Computed values

Crystal & Space group & Case & Method & Remark & Result \\
\hline
bare Ge(001)-2×1 surface & - & reaction SiHCl3(g) → SiHCl2* + Cl* (dissociative adsorption; the two halves go to the two atoms of one dimer) at whichever two nearby dimer atoms give the lowest path (bare Ge and bare Ge), 2.56 nm² slab cell & transition-state theory on rev-vdW-DF2//r2SCAN+rVV10 & r2SCAN+rVV10 missed its lab check on barriers & log10 of the rate of crossing the barrier in s⁻¹ (from the gas at 1 Torr, per free site, 300 °C) -0.1; log10 of the rate of crossing the barrier in s⁻¹ (from the gas at 1 Torr, per free site, 400 °C) 0.1; log10 of the rate of crossing the barrier in s⁻¹ (from the gas at 1 Torr, per free site, 500 °C) 0.2; log10 of the rate constant of crossing the barrier in s⁻¹ (from the adsorbed state, 300 °C) 8.0; log10 of the rate constant of crossing the barrier in s⁻¹ (from the adsorbed state, 400 °C) 8.5; log10 of the rate constant of crossing the barrier in s⁻¹ (from the adsorbed state, 500 °C) 8.9 \\
low-cristobalite SiO2 (101) facet terminated by single silanols at 4.9/nm² & - & C atom (bonded to 3 H and C; one of 4 alike) of intact adsorbed Ti(OEt)4, θ = 0.61 nm⁻² & HSE06 ΔSCF on r2SCAN+rVV10 geometries & not checked against measurements & core-level C 1s binding-energy shift (relative to C bonded to 3 H and C in gaseous Ti(OEt)4) -0.43 eV \\
gas-phase unimolecular decomposition of the SiFClBrI cation to SiClBrI + F⁺ & - & - & ωB97M-V//ωB97X-D3(BJ) & not checked against measurements & dissociation energy at 0 K 13.90 eV \\
La4As3 & I-43d & relaxed using the r2SCAN functional & DFT-r2SCAN & without dispersion, so weakly bound layers or chains may lie too far apart & ballistic conductance per area (across the (001) plane) 0.331 ×10¹⁵ S/m²; ballistic conductance per area (across the (110) plane) 0.323 ×10¹⁵ S/m²; ballistic conductance per area (across the (111) plane) 0.325 ×10¹⁵ S/m² \\
isolated neutral Si–I diatomic system & - & lowest-energy electronic state found & scalar-relativistic r2SCAN & - & highest occupied orbital energy (0.25 Å apart) -2.09 eV; highest occupied orbital energy (0.3 Å apart) -2.17 eV; highest occupied orbital energy (0.35 Å apart) -2.16 eV; highest occupied orbital energy (0.4 Å apart) -1.81 eV; highest occupied orbital energy (0.45 Å apart) -2.20 eV; highest occupied orbital energy (0.5 Å apart) -1.91 eV \\
bare monoclinic-phase HfO2 (-111) substrate & - & surface Hf atom (bonded to 6 O, and to C of the adsorbate; 0.8 Å below the adsorbate-free surface's top heavy atom) beside intact adsorbed AlEt3, θ = 0.76 nm⁻² & r2SCAN+rVV10 & - & shortest bond length Hf-O 2.06 Å; longest bond length Hf-O 2.24 Å; bond length Hf-C (to the adsorbate) 2.63 Å \\
gas-phase dissociation SMe → CH3 + S & - & parent molecule: methanethiyl radical & B2GP-PLYP-D3(BJ)//ωB97X-D3(BJ) & not checked against measurements & bond dissociation energy at 0 K 3.00 eV \\
Pd3In & Pm-3m & - & RPBE + Boltzmann transport & the same calculation in r2SCAN missed its lab check & electron mean free path at 295 K, as ρλ over the phonon-limited resistivity 8.55 nm; current-weighted electron mean free path at 295 K 11.1 nm \\
bare (110) face of molybdenum & - & HfCl4 adsorbed, at a gas pressure of 10 Pa, in a 1.12 nm² simulation cell & transition-state theory on r2SCAN+rVV10 & - & log10 of the equilibrium fractional coverage by the intact molecule, ignoring reactions (250 °C) 0.0 \\
nickel-doped o-HfO2 (Pbcn), dopant content 3.12% of cation sites, compensating oxygen-vacancy content 1.56% of oxygen sites & - & unstressed, disorder represented by a single Hf31NiO63 quasirandom cell & r2SCAN+rVV10 & not checked against measurements & energy relative to the polar Pca21 phase 75.9 meV per formula unit \\
clean (-111) facet of m-ZrO2 & - & ligand transfer O* + Hacnac → O-H* + acnac* (acnac = 4-iminopent-2-en-2-olate), which hands acnac to a top Zr atom (originally bonded to 6 O), lateral cell area of 1.33 nm² & RPBE//r2SCAN+rVV10 & not checked against measurements & adsorption energy before reaction (negative if bound) -0.34 eV; reaction energy (from the separated reactants to the product) -0.03 eV; reaction energy (from the separated reactants to the product, in the surface's lowest form found) -0.40 eV \\
Si substituting for Sc at the Σ5 (310)[001] symmetric tilt grain boundary in L12 Al3Sc & - & one solute atom per 1.06 nm² & DFT-r2SCAN & not checked against measurements & segregation energy from a substitutional site in bulk Al3Sc (negative if bound) (most stable site) -1.41 eV \\
interstitial F in a stack of orthorhombic Hf0.5Zr0.5O2 between TiN(111) electrodes & - & 1.1 Å from the electrode's outer plane at interface 1, 6.3×10¹³ per cm² & DFT-r2SCAN & one site in one model & number of Bader electrons that the electrode gains from the defect -0.42; length of the F atom's shortest bond, to Zr 2.16 Å; Bader charge of the F atom -0.84 e \\
Ni2Si & Pnma & interstitial C, under 1 bar each of CH4 and H2, if no compound forms & PBEsol on rescaled r2SCAN geometries & not checked against measurements & log10 of the solubility in C atoms per host atom (100 °C) -45.6; log10 of the solubility in C atoms per host atom (400 °C) -23.2; log10 of the solubility in C atoms per host atom (800 °C) -12.6 \\
In-Ga-Zn oxide (amorphous, 3:1:2 metal atomic ratio) & - & O atom (of a hydroxyl; neighbours In at 2.20 Å (which has 6 O), In at 2.20 Å (4 O), In at 2.25 Å (6 O); H at 0.999 Å; 1.0 Å from the defect) at an O vacancy holding two H (charge +2; as one H on metal and a hydroxyl; the missing O was bonded to 2 In, 1 Ga and 1 Zn; nearest metals In at 2.0 Å, In at 2.2 Å, Ga at 2.2 Å, Zn at 2.9 Å and Ga at 3.4 Å) & HSE06 ΔSCF on r2SCAN geometries & a learned potential made the glass; without the cell's charged background, about 0.2 eV higher per unit of positive charge & core-level O 1s binding-energy shift (relative to its element's mean in the defect-free film) 1.25 eV \\
amorphous Ga-Zn-O with Ga:Zn = 1:1 & - & Zn atom (neighbours O at 1.94, 1.97, 2.01 and 2.07 Å; nearest metal Ga at 2.94 Å; 2.45 Å from the defect) at interstitial H (charge 0; as H on metal; nearest metals Zn at 1.7 Å, Zn at 2.4 Å, Ga at 2.6 Å, Zn at 2.9 Å and Ga at 3.0 Å) & LAK on r2SCAN geometries & a learned potential made the glass; the isotropic part lacks core polarization; this form is never the stable one in HSE06 & isotropic ⁶⁷Zn hyperfine coupling -8.7 MHz; principal ⁶⁷Zn hyperfine value (smallest in size) -6.8 MHz; principal ⁶⁷Zn hyperfine value (middle in size) -8.7 MHz; principal ⁶⁷Zn hyperfine value (largest in size) -10.8 MHz \\
amorphous InGaZnO4 network & - & reaction Zn-O + HF → Zn-F + H-O of one molecule with one Zn-O bond, one typical site, d(Zn–O) = 2.08 Å, ∠Zn–O–X = 86°, 110° and 116° to this bond, attacked Zn coordination 5 O, leaving O coordination 3 Zn + 1 In & r2SCAN on r2SCAN+rVV10 geometries & the same calculation in r2SCAN+rVV10 missed its lab check on reaction energies; a learned potential made the glass; other bonds change too; the search is unsure in glasses with a metal; the molecule falls apart with no barrier & reaction energy (from the free gas and the empty glass, negative if favourable) -0.31 eV \\
isolated neutral In–Cs diatomic system & - & head-on approach along the lowest potential curve found, at the stated c.m. energy & scalar-relativistic MP2 & not checked against measurements & distance of closest approach (at 1 eV) 2.569 Å; distance of closest approach (at 3 eV) 2.307 Å; distance of closest approach (at 10 eV) 1.954 Å; distance of closest approach (at 30 eV) 1.621 Å; distance of closest approach (at 100 eV) 1.278 Å; distance of closest approach (at 300 eV) 1.009 Å \\
4H-SiC & - & B_{C}-O_{C} associate, lowest-energy configuration for each charge state & DFT-r2SCAN & its two charges lie on unlike sites or axes; not checked against measurements & transition level above valence band (0/-1) 2.21 eV; pressure coefficient of the transition level's height above the valence band (0/-1) 9 meV/GPa; pressure coefficient of the transition level's depth below the conduction band (0/-1) -7 meV/GPa \\
wurtzite AlN with Sr on 12.5% of the cation sites and Sn on 12.5% of the cation sites & - & stress-free, one quasi-random Al36Sr6Sn6N48 cell, single domain & r2SCAN+rVV10 & not checked against measurements & piezoelectric constant e33 1.11 C/m²; piezoelectric constant e31 -0.52 C/m²; piezoelectric constant e15 -0.37 C/m²; piezoelectric constant e31,f of a clamped film -0.90 C/m² \\
gas-phase dissociative ionization e⁻ + SnMe3Ph → SnMe2Ph⁺ + CH3 + 2 e⁻ & - & - & PBE0-D3(BJ)//ωB97X-D3(BJ) & not checked against measurements & thermochemical threshold energy at 0 K 8.93 eV \\
dissociation of adsorbed CH2CH into C2H2* and H* on Si-terminated CoSi2(111) & - & - & RPBE//rev-vdW-DF2 & - & activation barrier from the adsorbed reactant 1.07 eV \\
Si(111):Cl (one Cl per top Si atom) after 5.2 nm⁻² of the Cl is displaced by F & - & reaction Cl(surface) + 1/2 F2(g) → F(surface) + 1/2 Cl2(g), lateral cell area of 1.15 nm² & rev-vdW-DF2//r2SCAN+rVV10 & r2SCAN+rVV10 missed its lab check on metals & mean reaction energy (from zero up to this coverage) -1.98 eV \\
missing O atom with H added, near the boundary of amorphous SiO2 on amorphous InGaZnO4 & - & within non-crystalline InGaZnO4, 6.4 Å from interface no. 1 & HISS & one site in one model; shallow levels aren't counted; the passivant doesn't stay bonded at the defect; includes a wider rearrangement of the stack & stable charge across the gap of amorphous InGaZnO4 3 e \\
wurtzite AlN with Gd on 33.3% of the cation sites & - & (0001) film at -3% biaxial strain, one quasi-random Al32Gd16N48 cell & DFT (LDA) & the same calculation in r2SCAN+rVV10 missed its lab check & electromechanical coupling kt² 3.8 % \\
cyclo[CH2CH2CH2CH2CH2CH2CHCH]* on Ir(211) & - & - & RPBE//rev-vdW-DF2 & the same calculation in rev-vdW-DF2 missed its lab check & adsorption energy (negative if bound) -1.12 eV; formation energy (against CH4(g) and H2(g)) 6.94 eV \\
bilayer of α-In2Se3 (fourfold side down) on α-In2Se3 (fourfold side up) sliding from AcBbA BaAcB to AcBbA CbBaC stacking & - & anion positions in capital letters, lowest atomic plane first & rev-vdW-DF2 & not checked against measurements; sensitive to the choice of valence shells; a change to the β form may be easier than sliding & sliding barrier (out of AcBbA CbBaC stacking) 26.33 meV per unit cell; sliding barrier per area (out of AcBbA CbBaC stacking) 1.848 meV/Å²; sliding barrier (out of AcBbA BaAcB stacking) 15.79 meV per unit cell \\
Al2La & Fd-3m & La vacancy & DFT-PBEsol & the same calculation in r2SCAN missed its lab check on diffusion in compounds & migration barrier 0.70 eV; activation energy of diffusion, formation plus migration (stoichiometric crystal at 300 °C) 2.17 eV \\
gaseous SnMeBr⁺ & - & doublet, cation of: bromo(methyl)tin & ωB97X-D3(BJ) & - & Hirshfeld charge on the Sn atom 0.80 e; Hirshfeld charge on the methyl ligand 0.17 e; Hirshfeld charge on the Br atom 0.03 e; Hirshfeld spin population on the Sn atom 0.51; Hirshfeld spin population on the methyl ligand 0.36; Hirshfeld spin population on the Br atom 0.14 \\
amorphous Ga-Zn-O with Ga:Zn = 1:5 & - & H atom (neighbours Zn at 1.68 Å (which has 3 O), Zn at 1.83 Å (4 O); nearest O at 2.45 and 2.61 Å) at interstitial H (charge 0; as H on metal; nearest metals Zn at 1.7 Å, Zn at 1.8 Å, Zn at 3.0 Å, Zn at 3.1 Å and Zn at 3.3 Å) & LAK on r2SCAN geometries & a learned potential made the glass; this form is never the stable one in HSE06 & isotropic ¹H hyperfine coupling 470 MHz; principal ¹H hyperfine value (smallest in size) 468 MHz; principal ¹H hyperfine value (middle in size) 470 MHz; principal ¹H hyperfine value (largest in size) 471 MHz \\
metal-ferroelectric-metal stack of (001)-oriented P4mm PbTiO3 and Pt(001) electrodes at zero bias & - & 17 cation planes thick, ending in PbO, fcc Pt strained to fit the film, abrupt single-domain model, with Ca in place of all the outermost cations at its top interface, polarized away from the top interface & PBEsol with a finer k-mesh on r2SCAN+rVV10 geometries & the same calculation in HSE06 missed its lab check & electron barrier (interface that the polarization points away from) 1.28 eV; electron barrier (interface that the polarization points toward) 0.87 eV; hole barrier (interface that the polarization points away from) 0.38 eV; hole barrier (interface that the polarization points toward) 0.80 eV \\
the gas-phase dissociation toluene⁺ → CH2Ph + H⁺ & - & - & ωB97M-V//ωB97X-D3(BJ) & not checked against measurements & dissociation energy at 0 K 8.65 eV \\